crystal  space group  system  method  remark  quadrupole coupling eQVzz/h of ⁹¹Zr [MHz]  net spin on the atom (in its Voronoi cell) [electrons]
monoclinic ZrO2  P21/c  C on O's site next to Mg on Zr's site, charge -1, spin 1/2, on the O site with 3 Zr at a mean 2.09 Å, about C1 symmetry, nucleus: Zr with 6 O at 2.10 to 2.29 Å and 1 C at 2.38 Å, 2.38 Å from the atom with the most spin  PBEsol on HSE06 geometries  this charge is never the stable one  -46.2  0.096